Calculated properties

HSE06@PBE predicts that Na3AgO [Pm-3m] (-1.6% (001) biaxial strain) has a calculated VBM–CBM gap of 0.44 eV.